Calculated properties

We ran r2SCAN on MgSeO4·3H2O (P2_13, #198) (remark: with most of the surface rearranged) and found that its ⟨γ⟩_Wulff is 0.14 J/m2, its fractional area of the dominant set of symmetry-equivalent faces on the Wulff polyhedron is 100 %, its flatness of the Wulff polyhedron is 1, its degree of elongation of the equilibrium particle shape is 1, its degree of sphericity of the equilibrium crystal habit is 0.81 and its E_f of a 5 nm nanoparticle is -1.238 eV per atom.

We ran r2SCAN on Hf3Zr3O10Se2 (Pc) and found that its magnetization M is 0.00 μB per atom.

We ran r2SCAN+U on SrCdFeGaO5 (P212121) and found that its ΔEf is -2.09 eV per atom.

When Lu2TiO5 (Cmcm, #63) is calculated with HSE06, the computed direct gap Eg^dir is 4.87 eV.

We ran an optimally tuned hybrid (PBE-based, with a spin-orbit correction) on tetragonal lithium indate and found that its min. direct gap minus Eg (optimally tuned hybrid DFT) is 0.71 eV.

When NaCa2CoN3 (Cmcm) is calculated with r2SCAN, the shear modulus is 38 GPa and the Young's modulus E is 98 GPa.

We ran r2SCAN+U+rVV10 on Mn2GeSi4O12 (C2, #5) and found that its magnetization M is 0.00 μB per atom.

When stannite copper cadmium germanium selenide (I-42m, #121) is calculated with r2SCAN+rVV10, the density ρ is 5.73 g/cm³, the energy relative to the most stable decomposition products is 2 meV atom⁻¹ and the cohesion energy is 3.46 eV per atom. As measured, it has a density of 5.707 g/cm³ (stannite, 300 K, X-ray).

We ran r2SCAN on CdB2O4 (P63) and found that its volume is 8.7 Å^3/atom.

When a CoNiB2(210) slab (P2_1/m, #11) is calculated with r2SCAN (remark: on (210), N next to B and Ni, H to B and Co), the energy of dissociatively adsorbed NH3 with adjacent fragments, using the r²SCAN functional is -0.93 eV.

We ran r2SCAN on Pt2Sc2O7 (C2/c, #15) and found that its volume is 12.3 Å^3/atom.

We ran an estimate of Ce³⁺'s light (r2SCAN+U ΔSCF and a learned potential's force constants) on Li6BaCa3P2N8 (P2_1/c, #14) and found that its Ce(III) luminescence Stokes shift (est.) is 0.33 eV and its estimated PL linewidth of each Ce(III) doublet component at T = 300 K is 253 meV.